DFT results

Crystal & Symmetry & System & Functional & Remark & Result \\
\hline
CuAl2S4 & - & sheet, two layers, turned 180°, S over S & PBE+D3(BJ) & - & lattice constant a 3.545 Å; mean distance to the nearest neighbour 2.259 Å; height between the outermost atoms 21.62 Å; spacing of the two layers' centres 12.49 Å \\
ordered InMg$_{0.5}$Zn$_{0.5}$SiN$_{3}$ & P1 & 1/1 superlattice & PBEsol & doubtful & hole mass (harmonic mean over directions) 0.901 m_e \\
titanium vanadium silicide (TiVSi$_{2}$) & Immm & - & revTPSS & - & computed band gap 0.0 eV \\
InGaSSe & - & sheet, two layers, parallel, Se over In & PBE+D3(BJ) & doubtful & ionization potential 6.2 eV \\
lithium copper titanium sulfide (Li$_{2}$Cu$_{2}$TiS$_{4}$) & Cm & 2/2 superlattice & r2SCAN & doubtful: it includes the strain energy of another functional's geometry & formation energy -1.1 eV/atom \\
titanium sulfide (TiS$_{2}$) & - & free-standing 2D crystal, 2L, θ = 0°, S aligned over a deeper S atom & PBE+D3(BJ) & - & work function 5.8 eV \\
silver titanium sulfide (Ag$_{4}$TiS$_{4}$) & I$\bar{4}$2m & - & PET-MAD-S 1.6 (machine-learned potential) & - & volume 22 Å³/atom \\
cadmium iodide (CdI$_{2}$) & - & free-standing 2D crystal, parallel bilayer, I-on-Cd stacking & LDA & - & electron affinity 4.1 eV \\
TiSeTe & - & sheet & SevenNet-0 (machine-learned potential) & doubtful: it includes the strain energy of another functional's geometry & formation energy -1.0 eV/atom \\
ordered Al$_{0.5}$Ga$_{0.5}$As & P3m1 & 3/3 superlattice & SevenNet-0+D3(BJ) (machine-learned potential) & - & volume 23 Å³/atom \\
ZrSSe & - & free-standing 2D crystal, parallel bilayer, S-on-Se stacking & optB88-vdW & doubtful & ionization potential 6.0 eV \\
ordered Mg$_{0.25}$Zn$_{0.25}$Cd$_{0.5}$Te & Pmm2 & 2/2 superlattice & PBEsol & - & mean distance from Mg to its 4 nearest neighbours 2.779 Å \\